DFT results

r2SCAN+rVV10 gives Ag<sub>2</sub>InGaTe<sub>2</sub>Se<sub>2</sub> (C2, No. 5) a modulus of rigidity of 14 GPa and a Young modulus of 39 GPa.

r²SCAN gives the (010) surface of EuMnO3 (Pnma) a γ<sub>surf</sub> of 1.3 J/m2.

r²SCAN predicts that Y<sub>2</sub>O<sub>2</sub>(O<sub>2</sub>) (C2/m, No. 12) has a bulk modulus of 149 GPa.

r²SCAN predicts that Sm<sub>3</sub>Lu (P6<sub>3</sub>/mmc, No. 194) (remark: 4f moments left out) has a total magnetic moment per atom of 0.0 μ_B/atom.